First-principles data

r2SCAN gives a (010) slab of Ca$_{2}$PF (Pmmn) (4.2 Å film) a nearest-neighbor distance averaged over all atoms of 2.449 angstrom, a z$_{max}$ − z$_{min}$ of the slab's atomic positions of 2.823 angstrom and a smallest interatomic separation of 2.232 angstrom. HSEsol predicts that the (001) surface of Ta5Mo2 (I4/mmm) (11.4 Å film) has an electronic density of states near the Fermi level (within about 0.2 eV) of 0.557 states/eV per atom. r2SCAN gives a (110) slab of BeCdSe$_{2}$ (Pmc2$_{1}$) (13.5 Å film) an electron affinity (EA) of 3.64 eV. r2SCAN gives O substituting for P (3-fold site) in VNiP (P-62m) (1 in 9) an electronic density of states near the Fermi level (within about 0.4 eV) of 0.885 states/eV per atom. HSE06 predicts that Hf5MoSi4 (P4/m) has an electronic density of states near the Fermi level (within about 0.4 eV) of 0.349 states/eV per atom. PBEsol0 gives sanmartinite (ZnWO$_{4}$) a calculated widest band gap in the vicinity of the Fermi level of 5.217 eV and a calculated ε(lowest unoccupied) − ε(highest occupied) of 5.217 eV. PBEsol gives a neutral Sc vacancy (site 2 of 3) in Sc5As4Se (Immm) (30-atom cell, from the pure elements) a defect formation energy of 4.62 eV. PBEsol gives a (001) slab of LiCaAs (Pnma) (7.8 Å film) a surface formation energy of 0.88 J/m^2. r²SCAN+D3(BJ) predicts that titanium replacing indium in wolframite-type InVO$_{4}$ (P2/c) (1 in 4) has a total spin moment per cell of 1 μB and a largest local magnetic moment (spin contribution) of 0.675 μB. r²SCAN+D3(BJ) gives a (100) slab of Zr$_{4}$N$_{3}$ (I4/mmm) (9.1 Å film) an electronic density of states near the Fermi level (within about 0.2 eV) of 0.534 states/eV per atom. HISS predicts that an ultrathin sheet of CaSb$_{2}$O$_{4}$ (C2/m) (1 layer) (remark: doubtful) has an electron effective mass m* of 1.37 m0. r2SCAN predicts that a (110) slab of Li$_{2}$CaBr$_{4}$ (C2/m) (16.2 Å film) has a calculated minimum direct band gap of 5.173 eV.